First-principles data

| Compound | Space group | System | Theory | Result |
|---|---|---|---|---|
| Ru4Ir3RhCo2 | C2 | - | PET-OMat-S (machine-learned potential) | vt (polycrystal) 3.394 km s⁻¹; Debye temperature from elastic wave velocities 471.1 K |
| Ta5W4Zn | - | (101) surface slab, ~13 Å thick ({510} of the parent cubic lattice), outermost Ta replaced by V | PBEsol | total magnetic moment per atom 0.10 μ_B/atom |
| Ba2LaTaO6 | R-3 | N on the O site (NO), on 1 of 18 sublattice sites | TM | total spin magnetic moment of the cell 1 μ_B; largest local spin magnetic moment μ_spin 0.512 μ_B |
| BaZn2Sb2 | I4/mmm | - | r²SCAN | DOS within ~0.4 eV of EF 0.145 states/eV per atom |